Computed values

[r2SCAN+D3(BJ)-ATM] O10 Sr4 Ti3 (I4/mmm, No. 139), Ga_Ti (site 2 of 2), 16.7% Ga (remark: doubtful: the moment doesn't fit the electron count, so bands are partly filled on this k-mesh): M_tot per cell = 0.863 Bohr magnetons, max. atomic spin moment m_s = 0.105 Bohr magnetons
[DFT (r2SCAN)] CdZn2S3 (R3m), Sb substituting for Zn (site 1 of 2), 1 in 8: M_tot per cell = 0.999 Bohr magnetons, max. atomic spin moment m_s = 0.335 Bohr magnetons